DFT results

Compound; Space group; Case; Theory; Remark; Result
silicon; -; selenium–nitrogen complex (Se(Si)–N(Si)), charge 0, C3v symmetry, local vibrational mode: the only one, 2-fold degenerate; RPBE at r2SCAN's lattice; -; harmonic frequency calculated in the 64-atom host supercell with one k-point 642 1/cm
clean amorphous InGaZnO₄; -; "surface Zn atom (bonded to 3 O, and to N of the adsorbate; 1.6 Å below the adsorbate-free surface's top heavy atom) beside intact adsorbed In(NMe2)3, at a coverage of 0.86/nm²"; r2SCAN ΔSCF on r2SCAN+rVV10 geometries; "its lab check passed, but had no case like this; one small patch, and a learned potential made the glass"; "Zn 2p3/2 binding energy shift relative to the substrate peak 0.26 eV; initial-state part of BE(Zn 2p3/2) − BE(substrate Zn 2p3/2) 0.36 eV; Zn 2p3/2 XPS shift due to final-state effects, measured from the substrate's own peak -0.10 eV"
a-In–Ga–Zn–O with cation ratio In:Ga:Zn = 2:2:1; -; In atom (bonded to 6 O at 2.06 to 2.64 Å), quenched structure 6, no defects; LAK on r2SCAN geometries; "such values missed their lab check, which had only other elements; a learned potential made the glass"; ¹¹⁵In quadrupolar coupling constant C_Q -151 MHz
zinc-blende InP; F-43m; interstitial H, charge -1, atom: In with 1 H at 2.06 Å and 4 P at 2.56 to 2.74 Å, 2.1 Å from the defect; r2SCAN ΔSCF; "such values missed their lab check, which had only other elements; one k-point can split like atoms by about 0.3 eV"; "binding-energy shift of the In 3d photoemission peak from its position in the defect-free material -0.60 eV; initial-state component of the indium 3d XPS chemical shift, referenced to the defect-free host -0.60 eV; screening contribution to the In 3d binding-energy shift with respect to the pristine crystal 0.00 eV"
Ti6O; P-31m; r2SCAN structure; HSE06 + Boltzmann transport with a constant mean free path; not checked against measurements; "orbital MR (B ⊥ I, Bλ = 100 T nm, three-axis average) 1.4 %; orbital MR (B ⊥ I, Bλ = 1000 T nm, three-axis average) 24 %; relative resistivity change from orbital motion in a longitudinal magnetic field, averaged over three axes at Bℓ = 100 T nm 0.88 %; relative resistivity change from orbital motion in a longitudinal magnetic field, averaged over three axes at Bℓ = 1000 T nm 11 %"
InGaZnO4 (R3m) with Sn on 4% of the In sites (4.9×10²⁰ cm⁻³); -; crystal with Ga and Zn in separate layers, periodic array of neutral dopants, at the undoped r2SCAN lattice, no spin-orbit coupling; DFT (r2SCAN); not checked against measurements; "v_doped/v_undoped (band velocity at the Fermi surface, supercell folding corrected) 0.99; Bloch character of the unfolded band at the Fermi energy 98 %; site-projected band weight on Sn (Fermi surface) 1.8 %; projected weight of the undoped band on the atom to be replaced, at the Fermi surface 1.2 %"
formation of Al(N(CH₃)₂)2Cl* and NiCl* from Al(N(CH₃)₂)2* and NiCl₂* on the Al/Ni termination of NiAl(110); -; -; harmonic transition-state theory on r2SCAN+rVV10//rev-vdW-DF2; the same calculation in rev-vdW-DF2 missed its lab check on barriers; log10 of the reverse rate constant in s⁻¹ at 300 °C, per site at unit coverages 9.5
SrRuO₃/t-PbTiO₃ (P4mm)/SrRuO₃ (001) junction with SrO-terminated electrodes at zero bias (short circuit); -; 17 cation planes with TiO₂ outermost, ε_biaxial = -2%, SrRuO₃ (Pm-3m perovskite) strained to the film's in-plane cell, sharp-interface monodomain model; PBEsol on r2SCAN+rVV10 geometries; "the same calculation in HSE06 missed its lab check; sensitive to spin; carriers spilled into the film in r2SCAN+rVV10, so barriers and fields reflect a pinned band edge, not the interface"; "electron Schottky barrier height with polarization pointing away from the interface 1.45 eV; n-type SBH (polarization into the interface) -0.47 eV; Schottky barrier for holes Φ_Bp (P away from the contact) 0.17 eV; hole Schottky barrier height with polarization pointing toward the interface 2.08 eV"